We ran r²SCAN on a Ga atom (bonded to 4 O; 2.59 Å from the defect) at interstitial H (charge -1; as a hydroxyl; nearest metals Zn at 2.6 Å, Zn at 2.6 Å, Ga at 2.6 Å, Ga at 2.6 Å and In at 2.9 Å) in amorphous indium gallium zinc oxide with an atomic ratio of In:Ga:Zn = 1:1:2 (remark: not checked against measurements; a learned potential made the glass; metals trap two of the electrons, and in HSE06 such forms are almost never as stable as charge +1; includes a lasting rearrangement of the glass; without the cell's charged background, about 0.2 eV higher per unit of positive charge; with the core hole its sign may differ) and found that its initial-state ΔBE(Ga 1s) vs. the Ga mean in the defect-free film is 0.35 eV and its Ga 1s binding energy shift without final-state effects, relative to the same atom in the absence of the defect is -0.23 eV.
When a Ga atom (with a share of the trapped electrons; neighbours O at 1.84, 1.89 and 1.93 Å; nearest metal Ga at 2.49 Å; 1.61 Å from the defect) at an O vacancy (charge 0; the missing O was bonded to 3 Ga; nearest metals Ga at 1.6 Å, Ga at 1.6 Å, Ga at 3.0 Å, Ga at 3.1 Å and Ga at 3.8 Å) in glassy Ga$_{2}$O$_{3}$ is calculated with r²SCAN (remark: not checked against measurements; a learned potential made the glass; with the core hole its sign may differ), the initial-state ΔBE(Ga 1s) vs. the Ga mean in the defect-free film is 0.04 eV and the Ga 1s binding energy shift without final-state effects, relative to the same atom in the absence of the defect is -0.16 eV.
We ran r²SCAN on a Ga atom (bonded to 4 O; 2.72 Å from the defect) at interstitial H (charge +1; as a hydroxyl; nearest metals Ga at 2.7 Å, In at 2.8 Å, In at 2.8 Å, In at 2.8 Å and Zn at 2.9 Å) in amorphous indium gallium zinc oxide with an atomic ratio of In:Ga:Zn = 3:1:2 (remark: not checked against measurements; a learned potential made the glass; includes a lasting rearrangement of the glass; without the cell's charged background, about 0.2 eV higher per unit of positive charge; with the core hole its sign may differ) and found that its initial-state ΔBE(Ga 1s) vs. the Ga mean in the defect-free film is 0.04 eV and its Ga 1s binding energy shift without final-state effects, relative to the same atom in the absence of the defect is -0.22 eV.
When a Ga atom (bonded to 5 O; to 4 O without the defect; 3.21 Å from the defect) at an O vacancy holding one H (charge -1; as H on metal; the missing O was bonded to 1 In, 1 Ga and 1 Zn; nearest metals In at 1.5 Å, Ga at 1.6 Å, Ga at 2.6 Å, Ga at 3.5 Å and Ga at 3.6 Å) in glassy InGaZnO$_{4}$ is calculated with r²SCAN (remark: not checked against measurements; a learned potential made the glass; the structure isn't a minimum in HSE06; metals trap two of the electrons, and in HSE06 such forms are almost never as stable as charge +1; without the cell's charged background, about 0.2 eV higher per unit of positive charge; with the core hole its sign may differ), the initial-state ΔBE(Ga 1s) vs. the Ga mean in the defect-free film is -0.50 eV and the Ga 1s binding energy shift without final-state effects, relative to the same atom in the absence of the defect is -0.58 eV.
When a Ga atom (bonded to 4 O; 3.68 Å from the defect) at interstitial H (charge -1; as H on metal; nearest metals Ga at 1.6 Å, Ga at 2.4 Å, Zn at 2.4 Å, Ga at 2.8 Å and Zn at 2.9 Å) in amorphous indium gallium zinc oxide with an atomic ratio of In:Ga:Zn = 1:3:2 is calculated with r²SCAN (remark: not checked against measurements; a learned potential made the glass; usually not the lowest form at this charge; includes a lasting rearrangement of the glass; without the cell's charged background, about 0.2 eV higher per unit of positive charge; with the core hole its sign may differ), the initial-state ΔBE(Ga 1s) vs. the Ga mean in the defect-free film is 0.04 eV and the Ga 1s binding energy shift without final-state effects, relative to the same atom in the absence of the defect is -0.07 eV.
When a Ga atom (bonded to 4 O; 3.57 Å from the defect) at an O vacancy (charge +2; the missing O was bonded to 3 Ga; nearest metals Ga at 2.0 Å, Ga at 2.2 Å, Ga at 2.4 Å, Zn at 3.1 Å and Ga at 3.1 Å) in amorphous gallium zinc oxide with an atomic Ga:Zn ratio of 2:1 is calculated with r²SCAN (remark: not checked against measurements; a learned potential made the glass; without the cell's charged background, about 0.2 eV higher per unit of positive charge; with the core hole its sign may differ), the initial-state ΔBE(Ga 1s) vs. the Ga mean in the defect-free film is 0.97 eV and the Ga 1s binding energy shift without final-state effects, relative to the same atom in the absence of the defect is 0.41 eV.
When a Ga atom (bonded to 4 O; 3.99 Å from the defect) at an O vacancy (charge 0; the missing O was bonded to 2 In and 2 Ga; nearest metals Ga at 1.5 Å, In at 1.9 Å, In at 2.3 Å, Ga at 2.5 Å and Ga at 3.4 Å) in amorphous indium gallium oxide with an atomic In:Ga ratio of 1:2 is calculated with r²SCAN (remark: not checked against measurements; a learned potential made the glass; with the core hole its sign may differ), the initial-state ΔBE(Ga 1s) vs. the Ga mean in the defect-free film is -0.03 eV and the Ga 1s binding energy shift without final-state effects, relative to the same atom in the absence of the defect is 0.10 eV.
When a Ga atom (bonded to 4 O; to 5 O without the defect; 2.82 Å from the defect) at an O vacancy holding one H (charge -1; as H on metal; the missing O was bonded to 3 In; nearest metals In at 1.7 Å, In at 2.1 Å, In at 2.3 Å, Ga at 3.0 Å and Zn at 3.1 Å) in amorphous indium gallium zinc oxide with an atomic ratio of In:Ga:Zn = 4:2:3 is calculated with r²SCAN (remark: not checked against measurements; a learned potential made the glass; it may ionize in a larger cell; metals trap two of the electrons, and in HSE06 such forms are almost never as stable as charge +1; without the cell's charged background, about 0.2 eV higher per unit of positive charge; with the core hole its sign may differ), the initial-state ΔBE(Ga 1s) vs. the Ga mean in the defect-free film is -0.08 eV and the Ga 1s binding energy shift without final-state effects, relative to the same atom in the absence of the defect is -0.10 eV.
When a Ga atom (bonded to 4 O; 3.99 Å from the defect) at interstitial H (charge +1; as a hydroxyl; nearest metals Zn at 2.5 Å, Zn at 2.5 Å, Zn at 2.5 Å, In at 2.6 Å and Zn at 3.1 Å) in amorphous indium gallium zinc oxide with an atomic ratio of In:Ga:Zn = 1:3:6 is calculated with r²SCAN (remark: not checked against measurements; a learned potential made the glass; without the cell's charged background, about 0.2 eV higher per unit of positive charge; with the core hole its sign may differ), the initial-state ΔBE(Ga 1s) vs. the Ga mean in the defect-free film is -0.09 eV and the Ga 1s binding energy shift without final-state effects, relative to the same atom in the absence of the defect is 0.28 eV.
We ran r²SCAN on a Ga atom (bonded to 4 O; 3.40 Å from the defect) at interstitial H (charge +1; as a hydroxyl; nearest metals Zn at 2.3 Å, Zn at 2.4 Å, Ga at 2.5 Å, Zn at 2.5 Å and Zn at 2.6 Å) in amorphous gallium zinc oxide with an atomic Ga:Zn ratio of 1:2 (remark: not checked against measurements; a learned potential made the glass; without the cell's charged background, about 0.2 eV higher per unit of positive charge; with the core hole its sign may differ) and found that its initial-state ΔBE(Ga 1s) vs. the Ga mean in the defect-free film is -0.02 eV and its Ga 1s binding energy shift without final-state effects, relative to the same atom in the absence of the defect is 0.05 eV.
When a Ga atom (bonded to 4 O; 3.63 Å from the defect) at an O vacancy (charge 0; the missing O was bonded to 1 In, 2 Ga and 1 Zn; nearest metals In at 1.4 Å, Ga at 1.8 Å, Zn at 2.5 Å, Ga at 2.5 Å and Ga at 3.5 Å) in amorphous indium gallium zinc oxide with an atomic ratio of In:Ga:Zn = 1:2:1 is calculated with r²SCAN (remark: not checked against measurements; a learned potential made the glass; with the core hole its sign may differ), the initial-state ΔBE(Ga 1s) vs. the Ga mean in the defect-free film is 0.01 eV and the Ga 1s binding energy shift without final-state effects, relative to the same atom in the absence of the defect is 0.19 eV.
We ran r²SCAN on a Ga atom (bonded to 4 O; 3.05 Å from the defect) at interstitial H (charge +1; as a hydroxyl; nearest metals In at 2.6 Å, In at 2.8 Å, In at 2.8 Å, In at 3.0 Å and Ga at 3.1 Å) in amorphous In-Ga-Zn oxide (In:Ga:Zn = 2:1:1) (remark: not checked against measurements; a learned potential made the glass; without the cell's charged background, about 0.2 eV higher per unit of positive charge; with the core hole its sign may differ) and found that its initial-state ΔBE(Ga 1s) vs. the Ga mean in the defect-free film is 0.05 eV and its Ga 1s binding energy shift without final-state effects, relative to the same atom in the absence of the defect is 0.02 eV.
We ran r²SCAN on a Ga atom (bonded to 6 O; to 4 O without the defect; 3.95 Å from the defect) at interstitial H (charge -1; as H on metal; nearest metals In at 1.9 Å, In at 2.0 Å, Zn at 2.8 Å, In at 2.9 Å and Ga at 3.2 Å) in amorphous indium gallium zinc oxide with an atomic ratio of In:Ga:Zn = 1:4:1 (remark: not checked against measurements; a learned potential made the glass; usually not the lowest form at this charge; without the cell's charged background, about 0.2 eV higher per unit of positive charge; with the core hole its sign may differ) and found that its initial-state ΔBE(Ga 1s) vs. the Ga mean in the defect-free film is -0.43 eV and its Ga 1s binding energy shift without final-state effects, relative to the same atom in the absence of the defect is -0.64 eV.
We ran r²SCAN on a Ga atom (bonded to 5 O; to 6 O without the defect; 3.72 Å from the defect) at interstitial H (charge -1; as H on metal; nearest metals Ga at 1.5 Å, Ga at 2.5 Å, In at 2.5 Å, Ga at 3.0 Å and Ga at 3.2 Å) in amorphous In-Ga oxide (In:Ga = 1:5) (remark: not checked against measurements; a learned potential made the glass; usually not the lowest form at this charge; includes a lasting rearrangement of the glass; without the cell's charged background, about 0.2 eV higher per unit of positive charge; with the core hole its sign may differ) and found that its initial-state ΔBE(Ga 1s) vs. the Ga mean in the defect-free film is 0.40 eV and its Ga 1s binding energy shift without final-state effects, relative to the same atom in the absence of the defect is 0.09 eV.
When a Ga atom (bonded to 4 O and 1 H; to 4 O without the defect; 2.04 Å from the defect) at interstitial H (charge -1; as H on metal; nearest metals In at 1.8 Å, Ga at 2.0 Å, Ga at 2.6 Å, Zn at 2.8 Å and In at 3.4 Å) in amorphous indium gallium zinc oxide with an atomic ratio of In:Ga:Zn = 5:1:3 is calculated with r²SCAN (remark: not checked against measurements; a learned potential made the glass; usually not the lowest form at this charge; without the cell's charged background, about 0.2 eV higher per unit of positive charge; with the core hole its sign may differ), the initial-state ΔBE(Ga 1s) vs. the Ga mean in the defect-free film is -0.27 eV and the Ga 1s binding energy shift without final-state effects, relative to the same atom in the absence of the defect is 0.01 eV.
We ran r²SCAN on a Ga atom (bonded to 5 O; to 4 O without the defect; 3.89 Å from the defect) at an O vacancy holding one H (charge -1; as H on metal; the missing O was bonded to 2 In and 1 Ga; nearest metals Ga at 1.8 Å, In at 2.2 Å, In at 2.2 Å, Ga at 3.4 Å and In at 3.5 Å) in amorphous indium gallium zinc oxide with an atomic ratio of In:Ga:Zn = 2:3:1 (remark: not checked against measurements; a learned potential made the glass; it may ionize in a larger cell; metals trap two of the electrons, and in HSE06 such forms are almost never as stable as charge +1; includes a lasting rearrangement of the glass; without the cell's charged background, about 0.2 eV higher per unit of positive charge; with the core hole its sign may differ) and found that its initial-state ΔBE(Ga 1s) vs. the Ga mean in the defect-free film is 0.48 eV and its Ga 1s binding energy shift without final-state effects, relative to the same atom in the absence of the defect is 0.48 eV.
We ran r²SCAN on a Ga atom (bonded to 4 O; 3.53 Å from the defect) at an O vacancy holding one H (charge -1; as H on metal; the missing O was bonded to 3 In; nearest metals In at 1.8 Å, In at 1.9 Å, In at 2.1 Å, Ga at 3.5 Å and In at 3.7 Å) in amorphous In-Ga-Zn oxide (In:Ga:Zn = 3:1:1) (remark: not checked against measurements; a learned potential made the glass; it may ionize in a larger cell; metals trap two of the electrons, and in HSE06 such forms are almost never as stable as charge +1; without the cell's charged background, about 0.2 eV higher per unit of positive charge; with the core hole its sign may differ) and found that its initial-state ΔBE(Ga 1s) vs. the Ga mean in the defect-free film is 0.11 eV and its Ga 1s binding energy shift without final-state effects, relative to the same atom in the absence of the defect is -0.01 eV.
When a Ga atom (bonded to 4 O; 3.73 Å from the defect) at interstitial H (charge -1; as a hydroxyl; nearest metals Ga at 2.2 Å, Ga at 2.4 Å, Zn at 2.4 Å, Zn at 2.6 Å and Zn at 2.7 Å) in amorphous gallium zinc oxide with an atomic Ga:Zn ratio of 1:1 is calculated with r²SCAN (remark: not checked against measurements; a learned potential made the glass; metals trap two of the electrons, and in HSE06 such forms are almost never as stable as charge +1; includes a lasting rearrangement of the glass; without the cell's charged background, about 0.2 eV higher per unit of positive charge; with the core hole its sign may differ), the initial-state ΔBE(Ga 1s) vs. the Ga mean in the defect-free film is 0.54 eV and the Ga 1s binding energy shift without final-state effects, relative to the same atom in the absence of the defect is -0.03 eV.